First-principles data

amorphous HfO2 with 6.7 OH per nm², surface Hf atom (bonded to 6 O, and to O of the adsorbate; 2.3 Å below the adsorbate-free surface's top heavy atom; one of 2 alike) beside intact adsorbed MeCHO, coverage 0.84 per nm² by HSE06 ΔSCF on r2SCAN+rVV10 geometries (remark: its lab check passed, but had no case like this; one small patch, and a learned potential made the glass; a bond of the surface opens; less sure for a transition metal in a compound) => XPS chemical shift of Hf 4f7/2 from the substrate component 0.46 eV